[PBEsol] (001)-oriented Cu2Zn surface (space group Cmcm, #63), film thickness 9.2 Å (remark: doubtful): density of electronic states g(E) within roughly 0.2 eV on either side of the Fermi level = 0.292 states/eV per atom
[PBEsol] (11-20)-oriented Si2CGe surface (space group P3m1, #156), film thickness 3.4 Å: mean nearest-neighbour distance = 1.920 Å, vertical distance between the film's topmost and bottommost nuclei = 2.865 Å, minimum atomic pair distance r_min = 1.766 Å
[HSE06@PBE] (110)-oriented alpha-CsCl surface, film thickness 11.5 Å: conduction band minimum below the vacuum level = 0.78 eV
[PBE] Cd2TeSe (space group P-4m2, #115): highest Γ-point phonon frequency of the simulation cell = 159.8 1/cm, CdTe–CdSe mixing energy (F-43m endmembers as reference) = 13.38 meV atom⁻¹
[PBE] ZnSiN2 (space group P3m1, #156): average volume per atom = 10.8 Å³ per atom
[HSE06@PBE] MgSnO2 (space group P21/m, #11): computed band gap Eg = 2.81 eV
[PBE] Fe3Ag (space group Pm-3m, #221): density of electronic states g(E) within roughly 0.4 eV on either side of the Fermi level = 0.987 states/eV per atom, spin polarization near the Fermi level = -65.66 %, largest on-site spin moment = 2.667 μB
[WC] InAlPSb (space group R3m, #160), Ge_P, 1 out of 7 (remark: doubtful: it includes the strain energy of another functional's geometry): substitution energy = 1.24 eV
[LDA] CdCl2 (space group R-3m, #166), 2D form, 1-layer-thick film: ionization energy = 8.12 eV
[PBE] Mg2PtAg (space group P4/mmm), (110) surface, 8.8 Å film (remark: doubtful): density of electronic states g(E) within roughly 0.2 eV on either side of the Fermi level = 0.307 states/eV per atom
[r²SCAN] WMoO6 (space group P4cc, #103), vanadium substitutional on W, 1 out of 4: largest on-site spin moment = 0.169 μB
[PBEsol] (11-20)-oriented MnNiSeTe surface (space group P3m1, #156), film thickness 3.9 Å (remark: doubtful): computed band gap Eg = 0.00 eV